crystal & case & functional & remark & shortest pseudocubic lattice constant [Å] & middle pseudocubic lattice constant [Å] & longest pseudocubic lattice constant [Å] & V$_{f}$.u. [Å3] & maximum ionic displacement relative to the ideal sites [Å] \\
\hline
perovskite YAlO3 & stress-free, space group Pnma & r2SCAN+rVV10 & not checked against measurements & 3.681 & 3.705 & 3.705 & 50.53 & 0.45 \\